* an isolated pair of neutral Cr and Rb atoms, lowest electronic state found, relative to the separate atoms: scalar-relativistic r²SCAN (remark: not checked against measurements) E<sub>int</sub> at R = 2 Å 2.679 eV, E<sub>int</sub> at R = 2.2 Å 1.303 eV, E<sub>int</sub> at R = 2.4 Å 0.530 eV, E<sub>int</sub> at R = 2.6 Å 0.065 eV, E<sub>int</sub> at R = 2.8 Å -0.218 eV
* Be–P pair (neutral atoms, isolated), lowest state found, E(AB) − E(A) − E(B): scalar-relativistic MP2 (remark: not checked against measurements) E<sub>int</sub> at R = 0.07 Å 7857.3 eV, E<sub>int</sub> at R = 0.1 Å 4682.2 eV, E<sub>int</sub> at R = 0.125 Å 3294.6 eV, E<sub>int</sub> at R = 0.15 Å 2436.3 eV, E<sub>int</sub> at R = 0.2 Å 1485.5 eV, E<sub>int</sub> at R = 0.25 Å 998.3 eV
* Al–Au pair (neutral atoms, isolated), lowest state found, E(AB) − E(A) − E(B): scalar-relativistic r²SCAN (remark: not checked against measurements) E<sub>int</sub> at R = 1.2 Å 48.54 eV, E<sub>int</sub> at R = 1.3 Å 30.03 eV, E<sub>int</sub> at R = 1.4 Å 18.12 eV, E<sub>int</sub> at R = 1.5 Å 10.34 eV, E<sub>int</sub> at R = 1.6 Å 5.214 eV, E<sub>int</sub> at R = 1.8 Å -0.406 eV
* Zn–Ba pair (neutral atoms, isolated), lowest state found, E(AB) − E(A) − E(B): scalar-relativistic LDA (remark: not checked against measurements) E<sub>int</sub> at R = 0.7 Å 768.0 eV, E<sub>int</sub> at R = 0.8 Å 459.4 eV, E<sub>int</sub> at R = 0.9 Å 277.3 eV, E<sub>int</sub> at R = 1 Å 172.5 eV, E<sub>int</sub> at R = 1.1 Å 111.1 eV, E<sub>int</sub> at R = 1.2 Å 73.66 eV
* an isolated pair of neutral Tc and Ru atoms, lowest electronic state found, relative to the separate atoms: scalar-relativistic Hartree-Fock (remark: not checked against measurements) E<sub>int</sub> at R = 1.3 Å 41.67 eV, E<sub>int</sub> at R = 1.4 Å 25.47 eV, E<sub>int</sub> at R = 1.5 Å 15.99 eV, E<sub>int</sub> at R = 1.6 Å 10.69 eV, E<sub>int</sub> at R = 1.8 Å 6.326 eV, E<sub>int</sub> at R = 2 Å 3.320 eV
* Al–Pd pair (neutral atoms, isolated), lowest state found, E(AB) − E(A) − E(B): scalar-relativistic ωB97M-V (remark: not checked against measurements) E<sub>int</sub> at R = 0.2 Å 10783.7 eV, E<sub>int</sub> at R = 0.25 Å 6612.7 eV, E<sub>int</sub> at R = 0.3 Å 4346.8 eV, E<sub>int</sub> at R = 0.35 Å 3027.7 eV, E<sub>int</sub> at R = 0.4 Å 2162.3 eV, E<sub>int</sub> at R = 0.45 Å 1551.4 eV
* an isolated pair of neutral S and Pd atoms, lowest electronic state found, relative to the separate atoms: scalar-relativistic CCSD(T) (remark: not checked against measurements) E<sub>int</sub> at R = 2 Å -2.571 eV
* Rb–W pair (neutral atoms, isolated), lowest state found, E(AB) − E(A) − E(B): scalar-relativistic ωB97M-V (remark: not checked against measurements) E<sub>int</sub> at R = 0.35 Å 9295.5 eV, E<sub>int</sub> at R = 0.4 Å 6373.6 eV, E<sub>int</sub> at R = 0.45 Å 4497.9 eV, E<sub>int</sub> at R = 0.5 Å 3210.0 eV, E<sub>int</sub> at R = 0.6 Å 1681.4 eV, E<sub>int</sub> at R = 0.7 Å 952.4 eV
* He–V pair (neutral atoms, isolated), lowest state found, E(AB) − E(A) − E(B): scalar-relativistic Hartree-Fock (remark: not checked against measurements) E<sub>int</sub> at R = 0.05 Å 9302.8 eV, E<sub>int</sub> at R = 0.07 Å 5910.6 eV, E<sub>int</sub> at R = 0.1 Å 3511.4 eV, E<sub>int</sub> at R = 0.125 Å 2483.5 eV, E<sub>int</sub> at R = 0.15 Å 1850.5 eV, E<sub>int</sub> at R = 0.2 Å 1128.7 eV
* Si–Pd pair (neutral atoms, isolated), lowest state found, E(AB) − E(A) − E(B): scalar-relativistic PBE0 (remark: not checked against measurements) E<sub>int</sub> at R = 1.1 Å 59.18 eV, E<sub>int</sub> at R = 1.2 Å 35.47 eV, E<sub>int</sub> at R = 1.3 Å 20.92 eV, E<sub>int</sub> at R = 1.4 Å 11.72 eV, E<sub>int</sub> at R = 1.5 Å 5.814 eV, E<sub>int</sub> at R = 1.6 Å 2.070 eV
* an isolated pair of neutral Si and Ta atoms, lowest electronic state found, relative to the separate atoms: scalar-relativistic CCSD(T) (remark: not checked against measurements) E<sub>int</sub> at R = 0.25 Å 9587.9 eV, E<sub>int</sub> at R = 0.3 Å 6084.6 eV, E<sub>int</sub> at R = 0.5 Å 1457.7 eV, E<sub>int</sub> at R = 0.6 Å 794.1 eV, E<sub>int</sub> at R = 0.7 Å 466.6 eV, E<sub>int</sub> at R = 0.8 Å 291.6 eV
* Li–Cu pair (neutral atoms, isolated), lowest state found, E(AB) − E(A) − E(B): scalar-relativistic LDA (remark: not checked against measurements) E<sub>int</sub> at R = 0.07 Å 10675.1 eV, E<sub>int</sub> at R = 0.1 Å 6257.2 eV, E<sub>int</sub> at R = 0.125 Å 4372.9 eV, E<sub>int</sub> at R = 0.15 Å 3196.9 eV, E<sub>int</sub> at R = 0.2 Å 1839.6 eV, E<sub>int</sub> at R = 0.25 Å 1127.4 eV
* Be–Fe pair (neutral atoms, isolated), lowest state found, E(AB) − E(A) − E(B): scalar-relativistic ωB97M-V (remark: not checked against measurements) E<sub>int</sub> at R = 0.35 Å 618.7 eV, E<sub>int</sub> at R = 0.4 Å 438.7 eV, E<sub>int</sub> at R = 0.45 Å 321.6 eV, E<sub>int</sub> at R = 0.5 Å 240.8 eV, E<sub>int</sub> at R = 0.6 Å 137.3 eV, E<sub>int</sub> at R = 0.7 Å 78.21 eV
* Br–Zr pair (neutral atoms, isolated), lowest state found, E(AB) − E(A) − E(B): scalar-relativistic MP2 (remark: not checked against measurements) E<sub>int</sub> at R = 0.4 Å 4127.1 eV, E<sub>int</sub> at R = 0.45 Å 2991.3 eV, E<sub>int</sub> at R = 0.5 Å 2201.3 eV, E<sub>int</sub> at R = 0.6 Å 1170.2 eV, E<sub>int</sub> at R = 0.7 Å 676.7 eV, E<sub>int</sub> at R = 0.8 Å 420.7 eV
* Mn–Pb pair (neutral atoms, isolated), lowest state found, E(AB) − E(A) − E(B): scalar-relativistic Hartree-Fock (remark: not checked against measurements) E<sub>int</sub> at R = 0.35 Å 7437.0 eV, E<sub>int</sub> at R = 0.4 Å 5075.2 eV, E<sub>int</sub> at R = 0.45 Å 3591.3 eV, E<sub>int</sub> at R = 0.5 Å 2609.4 eV, E<sub>int</sub> at R = 0.6 Å 1420.1 eV, E<sub>int</sub> at R = 0.7 Å 800.9 eV
* Al–S pair (neutral atoms, isolated), lowest state found, E(AB) − E(A) − E(B): scalar-relativistic PBE0 (remark: not checked against measurements) E<sub>int</sub> at R = 0.125 Å 10563.4 eV, E<sub>int</sub> at R = 0.15 Å 7754.8 eV, E<sub>int</sub> at R = 0.2 Å 4520.8 eV, E<sub>int</sub> at R = 0.25 Å 2839.8 eV, E<sub>int</sub> at R = 0.3 Å 1905.0 eV, E<sub>int</sub> at R = 0.35 Å 1355.5 eV
* an isolated pair of neutral Ru and Bi atoms, lowest electronic state found, relative to the separate atoms: scalar-relativistic ωB97M-V (remark: not checked against measurements) E<sub>int</sub> at R = 0.9 Å 489.5 eV, E<sub>int</sub> at R = 1 Å 312.1 eV, E<sub>int</sub> at R = 1.1 Å 203.2 eV
* an isolated pair of neutral Ti and Zn atoms, lowest electronic state found, relative to the separate atoms: scalar-relativistic r²SCAN (remark: not checked against measurements; r2SCAN's free Ti atom has a configuration that isn't the lowest in CCSD(T)) E<sub>int</sub> at R = 0.9 Å 133.2 eV, E<sub>int</sub> at R = 1 Å 85.25 eV, E<sub>int</sub> at R = 1.1 Å 54.89 eV, E<sub>int</sub> at R = 1.2 Å 35.81 eV, E<sub>int</sub> at R = 1.3 Å 23.84 eV, E<sub>int</sub> at R = 1.4 Å 15.93 eV
* Ca–Ba pair (neutral atoms, isolated), lowest state found, E(AB) − E(A) − E(B): scalar-relativistic ωB97M-V (remark: not checked against measurements) E<sub>int</sub> at R = 1.3 Å 65.52 eV, E<sub>int</sub> at R = 1.4 Å 47.52 eV, E<sub>int</sub> at R = 1.5 Å 34.48 eV, E<sub>int</sub> at R = 1.6 Å 25.28 eV, E<sub>int</sub> at R = 1.8 Å 13.72 eV, E<sub>int</sub> at R = 2 Å 7.546 eV
* Sr–Sb pair (neutral atoms, isolated), lowest state found, E(AB) − E(A) − E(B): scalar-relativistic CCSD(T) (remark: not checked against measurements) E<sub>int</sub> at R = 1.5 Å 38.28 eV, E<sub>int</sub> at R = 1.6 Å 26.76 eV, E<sub>int</sub> at R = 1.8 Å 13.25 eV, E<sub>int</sub> at R = 2 Å 6.515 eV, E<sub>int</sub> at R = 2.2 Å 2.938 eV, E<sub>int</sub> at R = 2.4 Å 1.161 eV
* Na–K pair (neutral atoms, isolated), lowest state found, E(AB) − E(A) − E(B): scalar-relativistic ωB97M-V (remark: not checked against measurements) E<sub>int</sub> at R = 0.9 Å 85.10 eV, E<sub>int</sub> at R = 1 Å 60.62 eV, E<sub>int</sub> at R = 1.1 Å 43.27 eV, E<sub>int</sub> at R = 1.2 Å 30.39 eV, E<sub>int</sub> at R = 1.3 Å 21.03 eV, E<sub>int</sub> at R = 1.4 Å 14.45 eV
* K–I pair (neutral atoms, isolated), lowest state found, E(AB) − E(A) − E(B): scalar-relativistic LDA (remark: not checked against measurements) E<sub>int</sub> at R = 1.2 Å 86.79 eV, E<sub>int</sub> at R = 1.3 Å 59.75 eV, E<sub>int</sub> at R = 1.4 Å 41.30 eV, E<sub>int</sub> at R = 1.5 Å 29.00 eV, E<sub>int</sub> at R = 1.6 Å 20.42 eV, E<sub>int</sub> at R = 1.8 Å 9.336 eV
* Ca–Xe pair (neutral atoms, isolated), lowest state found, E(AB) − E(A) − E(B): scalar-relativistic CCSD(T) (remark: not checked against measurements) E<sub>int</sub> at R = 0.25 Å 11011.9 eV, E<sub>int</sub> at R = 0.35 Å 4826.1 eV, E<sub>int</sub> at R = 0.4 Å 3399.8 eV, E<sub>int</sub> at R = 0.45 Å 2482.8 eV, E<sub>int</sub> at R = 0.5 Å 1859.3 eV, E<sub>int</sub> at R = 0.6 Å 1060.2 eV
* system of two uncharged B atoms in free space, lowest state found, E(AB) − E(A) − E(B): scalar-relativistic Hartree-Fock (remark: not checked against measurements) E<sub>int</sub> at R = 1.2 Å -0.177 eV, E<sub>int</sub> at R = 1.3 Å -1.908 eV